Simulation summary

According to DFT-PBEsol, Ru substituting for Ir in HfIrAl2 in Cmcm (1 in 8) has a near-Fermi-level density of states (DOS, window half-width ≈ 0.4 eV) of 0.514 states/eV per atom.

At the BEEF-vdW level, a neutral vacancy on the Ni sublattice (site 2 of 7) in CoNi14Cu intermetallic in Amm2, #38 (48-atom cell, chemical potentials of the pure elements) (remark: doubtful: it includes the strain energy of another functional's geometry) shows a formation energy of 1.1 eV.

According to DFT-PBEsol, FePtCuNi2 intermetallic in Pm, #6 has an atomic volume of 12 Å³/atom.

According to BEEF-vdW, the (110) surface of Ti2Mo2Rh in I4/mmm (8.8 Å film) (remark: doubtful: it includes the strain energy of another functional's geometry) has a surface energy per unit area of 2.4 J/m2.